[MACE-MPA-0 (machine-learned potential)] ScTiPbN in P6̄m2: polycrystalline transverse sound velocity = 2.690 km/s, Debye temperature from elastic wave velocities = 348.3 K
[PET-OMat-S (machine-learned potential)] TiReFe4 in F-43m: incompressibility = 170 GPa